Computed values

amorphous SiO2 with 4.1 OH per nm², reaction Mo(CO)6 → Mo(CO)5* + CO at a full inhibitor layer of methanesulfonic acid (bound by MeSO3H + OH* → CH3SO3* + H2O; 3.4 per nm²), 1.45 nm² cell, gas at 10 Pa
functional: transition-state theory on optB88-vdW//r2SCAN+rVV10
remark: not checked against measurements; one patch of a glass that a learned potential made; the slab has a lower form; with estimated vibrations
log10 of the net rate per site in s⁻¹, ignoring competing reactions (150 °C): -15.7
log10 of the net rate per site in s⁻¹, ignoring competing reactions (250 °C): -12.8
log10 of the net rate per site in s⁻¹, ignoring competing reactions (350 °C): -10.8